Simulation summary

With PET-OMAD-S (machine-learned potential), we obtain for Ni2GeSi (space group P21/m) (-2% biaxial strain in the (001) plane) a volume of 12.3 Å³/atom.
Calculations on Cu2RhCo4Ni (space group P4/mmm) with HLE17 yield a density of states within about 0.2 eV of the Fermi level of 0.842 states/eV per atom, a spin polarisation near the Fermi level of -70.62 % and a largest spin moment on one atom of 1.794 μB.